Simulation summary

Compound  Space group  Case  Method  Result
monoclinic GeSi3O8  C2/m  -  r²SCAN  lowest optical phonon at the zone centre (negative if imaginary) 215.5 cm⁻¹; mean electronic relative permittivity 3.427; long-wavelength refractive index (mean over directions) 1.851
NbMoIrAg  Pmm2  -  PET-OMat-S (machine-learned potential)  lowest optical phonon at the zone centre (negative if imaginary) 38.36 cm⁻¹
tetragonal Cs2BaSnBr2Cl4  I4/mmm  -  PET-MAD-S 1.6 (machine-learned potential)  lowest optical phonon at the zone centre (negative if imaginary) -45.07 cm⁻¹
trigonal HgCdSe2  P3m1  +1.5% shear deformation between [1-100] and [0001]  PET-OMAD-S+D3(BJ) (machine-learned potential)  lowest optical phonon at the zone centre (negative if imaginary) 18.38 cm⁻¹